Calculated properties

| Crystal | Case | Theory | Remark | Highest stable charge [e] |
|---|---|---|---|---|
| θ-Al2O3 | vacancy on the Al sublattice (V_Al) | HSE | v_Al(+2) can rearrange into a lower defect; the host may rearrange around v_Al(+2); shallow levels aren't counted | 2 |